| Crystal | Case | Method | Remark | Result |
|---|---|---|---|---|
| amorphous InGaZnO4 of low density (4.75 g/cm³) | Ga atom (bonded to 4 O; 3.69 Å from the defect) at an O vacancy holding two H (charge 0; as two H on metals; the missing O was bonded to 2 In and 1 Zn; nearest metals In at 2.1 Å, In at 2.5 Å, Zn at 2.5 Å, Zn at 2.6 Å and Zn at 3.7 Å) | DFT-r2SCAN | not checked against measurements; a learned potential made the glass; with the core hole its sign may differ | initial-state ΔBE(Ga 1s) vs. the Ga mean in the defect-free film 0.16 eV; initial-state Ga 1s core-level shift (CLS) from the same atom's binding energy in the pristine structure -0.27 eV |
| TiAl thermal ALD (TiF4 → Al(CH3)2Cl → H2) on Al-terminated gamma-TiAl(110) | doses: 10 Pa for 2 s then 100 Pa for 10 s then 100 Pa for 10 s, with 5 s purges | a mean-field microkinetic model on RPBE//rev-vdW-DF2 (worse than guessing on published processes) | this model missed its lab check; saturation is unsure, as dense layers rebuild the surface; no growth of TiAl, with solid TiC favoured; that may be false, as this functional puts deposition too far uphill | net Al GPC at 100 °C -0.012 atoms/nm²; net Ti GPC at 100 °C -0.012 atoms/nm² |
| the gas-phase dissociative ionization e⁻ + IrO2(OH)2 → IrO(OH)2 + O⁺ + 2 e⁻ | - | r²SCAN-D4//ωB97X-D3(BJ) | not checked against measurements | thermodynamic threshold energy at 0 K 17.38 eV |
| ion-pair production in the gas phase (e + GeF2(OH)2 → GeF2(OH)⁺ + OH⁻ + e) | - | B2GP-PLYP-D3(BJ)//ωB97X-D3(BJ) | not checked against measurements | thermodynamic threshold energy at 0 K 11.90 eV |